crystal, space group, theory, formation enthalpy [eV per atom]
HfIrLaO6Sr, "Pc, no. 7", r²SCAN, -2.92
V2W3O14, P21/m, r²SCAN+D4, -2.39
N5Ti3W, "R3m, no. 160", r²SCAN, -1.25
AlRhO2, R-3m, r²SCAN, -2.18